{"compound": "a-GaZnO (Ga:Zn = 1:1)", "system": "Ga atom (neighbours O at 1.83, 1.85 and 1.92 Å; nearest metal Zn at 2.64 Å; 2.44 Å from the defect) with the most spin in its sphere at an O vacancy holding one H (charge 0; as H on metal; the missing O was bonded to 2 Ga and 2 Zn; nearest metals Zn at 1.9 Å, Zn at 2.0 Å, Ga at 2.4 Å, Ga at 2.4 Å and Zn at 3.1 Å)", "method": "LAK on r2SCAN geometries", "remark": "a learned potential made the glass; this form is never the stable one in HSE06", "s-orbital spin population in the atom's PAW sphere [electrons]": 0.101, "l = 1 projected spin population in the atom's PAW augmentation sphere [electrons]": 0.098, "d-orbital spin population in the atom's PAW sphere [electrons]": 0.009}
{"compound": "electron-induced ion-pair dissociation of gaseous SiF3(NH3) into NH3⁺ and SiF3⁻", "method": "ωB97M-V//ωB97X-D3(BJ)", "remark": "not checked against measurements", "thermochemical threshold at 0 K [eV]": 8.03}
{"compound": "monoclinic (P21/c) ZrO2 with Cd on 9.38% of the cation sites and compensating vacancies on 4.69% of the O sites", "system": "stress-free, one quasi-random Zr29Cd3O61 cell", "method": "r2SCAN+rVV10", "remark": "not checked against measurements", "calculated VBM–CBM gap (counting any defect levels) [eV]": 3.54}
{"compound": "4H-carborundum", "system": "oxygen at an interstitial site, overall spin moment 1 μB when the defect charge is -1, 0 μB when it is -2, metastable arrangement when it is -1", "method": "DFT-r2SCAN", "remark": "one charge is never the lowest (negative U); the carrier changes its orbital on the way; from an extrapolated curve; such barriers missed their lab check, and real ones can be far lower", "E_b (Marcus), electron capture, q = -1 [eV]": 0.91, "Marcus-theory energy barrier to hole capture, initial charge -2 [eV]": 0.00}
{"compound": "monoclinic hafnium zirconate", "space_group": "Pc", "system": "complex of hydrogen at an interstitial site and a silicon-on-hafnium substitution, polar o-phase, Hf/Zr on alternating (001) planes, q = -1, defect point group C1", "method": "HSE06 at r2SCAN's lattice", "length of the defect's H-Si bond [Å]": 1.404}
{"compound": "corundum (aluminium oxide)", "system": "rhodium-on-aluminum substitution, net magnetization 2 μB (q = -2), 1 μB (q = -3)", "method": "DFT-HSE06", "remark": "one charge is never the lowest (negative U); such energies were too low in their lab check", "vertical optical transition energy for electron ionization at q = -3 [eV]": 3.01, "vertical transition energy for radiative hole capture, initial charge state -3 [eV]": 5.11}
{"compound": "gas-phase dissociative ionization e⁻ + Ti(OtBu) → Ti⁺ + OtBu + 2 e⁻", "method": "B2GP-PLYP-D3(BJ)//ωB97X-D3(BJ)", "remark": "not checked against measurements; a ground state's spin is unsure; spin-contaminated", "thermochemical threshold at 0 K [eV]": 10.79}
{"compound": "diamond cubic elemental silicon", "system": "complex of oxygen at an interstitial site and the vacancy, charge +1, spin 1/2, about C2v symmetry, nucleus: Si with 4 Si at 2.36 to 2.37 Å, 5.76 Å from the atom with the most spin, mean of 2 alike", "method": "DD-PBE0 on HSE06 geometries", "∫(ρ↑ − ρ↓) dV over the atom's Voronoi cell [electrons]": 0.004}
{"compound": "baddeleyite-type hafnium dioxide", "system": "complex of the oxygen vacancy and a zirconium-on-hafnium substitution, at the O site with 4 Hf neighbors (average distance 2.20 Å), spin moment 1 μB in the +1 charge state and 0 μB in the 0 charge state, with the +1 charge state in a metastable structure", "method": "DFT-r2SCAN", "remark": "the host also self-traps holes; such values missed their lab check", "spectral width of the emission at T = 0 K (h⁺ capture, initial q = 0) [eV]": 0.47}
{"compound": "Heusler CuNi2Sb", "system": "geometry optimized at the r²SCAN level", "method": "DFT-HSE06", "remark": "the lattice has imaginary phonons at 295 K in one or more functionals", "product of bulk resistivity and electron mean free path, ρ₀λ, for constant mean free path [×10⁻¹⁶ Ω m²]": 7.64}
{"compound": "WSi2", "space_group": "I4/mmm", "system": "dissolved Pt, rich limits set by the pure elements or spontaneous vacancies, ignoring other compounds", "method": "RPBE on r2SCAN geometries", "remark": "the same calculation in r2SCAN missed its lab check; may not be converged with the cell's size; this route is in doubt", "equilibrium E_a for W-vacancy-assisted diffusion from the ground-state site, W-rich [eV]": 9.25, "equilibrium activation energy for diffusion by the Si vacancy mechanism, relative to its most stable site (W-rich limit) [eV]": 1.97, "equilibrium activation energy for diffusion by the W vacancy mechanism, relative to its most stable site (Si-rich limit) [eV]": 7.75, "equilibrium E_a for Si-vacancy-assisted diffusion from the ground-state site, Si-rich [eV]": 3.20}
{"compound": "amorphous oxide with a metal composition of In:Ga:Zn = 5:1:6", "system": "O atom (bonded to 1 In, 1 Ga and 1 Zn; to 2 In, 1 Ga and 1 Zn without the defect; 2.73 Å from the defect) at interstitial H (charge -1; as a hydroxyl; nearest metals Zn at 2.4 Å, Zn at 2.5 Å, In at 2.7 Å, Zn at 2.9 Å and Zn at 3.3 Å)", "method": "DFT-r2SCAN", "remark": "not checked against measurements; a learned potential made the glass; it may ionize in a larger cell; metals trap two of the electrons, and in HSE06 such forms are almost never as stable as charge +1; without the cell's charged background, about 0.2 eV higher per unit of positive charge; with the core hole its sign may differ", "O 1s BE shift (initial state only) vs. mean O BE of the defect-free film [eV]": -0.31, "initial-state contribution to the O 1s binding energy shift, referenced to the same atom with no defect present [eV]": -0.68}